According to vdW-DF3-opt1, the (110) surface of Nb5Mn4Ru (P4/mmm) (8.6 Å film) has a work function Φ of 4.67 eV. At the hybrid DFT (HSE06) level, the (10-10) surface of CoAl5 (P-3m1) (4.9 Å film) (remark: doubtful) shows a work function Φ of 4.01 eV. According to DFT (PBEsol), a film with its surfaces parallel to the (010) planes of TaZrC2 (~9 Å thick, outermost Ta replaced by W) has a work function Φ of 3.60 eV. According to GAM, the (001) surface of Ti5WRu6 (Immm) (6.5 Å film) has a work function Φ of 4.28 eV.